DFT results

Co2ZnSn4 (space group R-3m) by rev-vdW-DF2 => calculated bandgap 0.00 eV
BaPdS2 (space group Cmcm) by HSE06 => calculated bandgap 1.32 eV
barium zinc oxysulfide (BaZnOS) (space group P3m1) by HSE06 => calculated bandgap 3.54 eV; vs experiment: BaZnOS (orthorhombic): band gap 3.9 eV
TaCo5 (space group Cmmm), (100) surface, 3.6 Å thin film by PBEsol+DMFT => calculated bandgap 0.00 eV
In3Ga3P2Sb4 (space group C222) by HSE06 => calculated bandgap 0.38 eV
SrScSn (space group P4/nmm) by MS1 => calculated bandgap 0.00 eV
Na4InBr5 (space group I4/m) by sX-LDA => calculated bandgap 2.99 eV
Zr4Ag (space group I4/mmm) by HSE06 => calculated bandgap 0.00 eV
HfTiSe4 (space group P2/m) by HSEsol => calculated bandgap 0.39 eV
CdSn2I6 (space group C2/m) by HSE12s => calculated bandgap 2.37 eV
Cs3Rb2I5 (space group C2/m), (100) surface, 7.6 Å thin film by GW (G₀W₀@r²SCAN) (remark: doubtful) => calculated bandgap 5.68 eV
LaTl5Te4 (space group C2/m), (010) surface, 6.9 Å thin film by N12 => calculated bandgap 0.82 eV